DFT results

The (201̄) surface plane of Fe-Sn compound Fe₃Sn₄ (C2/m) was studied in r2SCAN meta-GGA, where its vacuum work function equals 4.29 eV.